First-principles data

r²SCAN+rVV10 predicts that monoclinic C12H14Br2CuN2 (P21/c) has a volume of 11 A^3/atom. r²SCAN gives cubic YScIr4 intermetallic (F-43m) (remark: metallic, and in good metals electrons carry most of the heat) an electronic part of the thermal conductivity at room temperature derived from the electrical resistivity via the W–F law of 8.4 W m-1 K-1, a K/μ of 2.47, a v_l of 4.88 km s⁻¹, a transverse wave speed c_T of 2.50 km s⁻¹, a mean sound speed of 2.80 km s⁻¹, a Debye temperature θ_D of 323 K and a minimal lattice thermal conductivity (k_min) of 0.82 W m-1 K-1. r²SCAN predicts that orthorhombic magnesium rhodium germanide (Mg5Rh6Ge) (Immm) has a bare plasma frequency ω_pl of 5.31 eV, a r.m.s. Fermi speed of 6.57 ×10⁵ m/s, a ρ_0 × λ of 11.8 ×10⁻¹⁶ Ω m², a lowest plasma frequency ω_p of 5.24 eV, a ħω_p (max) of 5.39 eV and a ρλ along the most favorable axis of 11.6 ×10⁻¹⁶ Ω m². r²SCAN gives orthorhombic LaSc3Au2 intermetallic (Pmc21) a La 5d PDOS per atom integrated over occupied states of 2.6, a band center ε_5d − E_F of occupied La states of -1.75 eV, a La 4f PDOS per atom integrated over occupied states of 0.1, a band center ε_4f − E_F of occupied La states of -1.68 eV, a Sc 3d PDOS per atom integrated over occupied states of 1.8 and a band center ε_3d − E_F of occupied Sc states of -1.54 eV. r²SCAN gives Ti2S (Pnnm) a width of the photon-energy range with hyperbolic dispersion of 0.00 eV and an absorptive part ε_2 of the interband dielectric function averaged from 800 to 2500 nm of 40. r²SCAN gives tetragonal AgAu7Al2 intermetallic (I4/mmm) a ρλ along the worst axis of 11.9 ×10⁻¹⁶ Ω m². r²SCAN+rVV10 predicts that trigonal C6H18ClN3O7S (P31c) has a formation energy of -0.6 eV/atom. r²SCAN gives trigonal K2O8P2Zr (P-3) an average K Bader charge of 0.89 e, an average Zr Bader charge of 2.81 e, an average P Bader charge of 3.88 e and an average O Bader charge of -1.54 e.